| Formula | Symmetry | System | Method | Lowest optical phonon frequency at Γ (imaginary shown as negative) [cm-1] |
|---|---|---|---|---|
| PdTe2 | #58 | on the lattice of NiTe2 | PET-OMat-S (machine-learned potential) | 38.31 |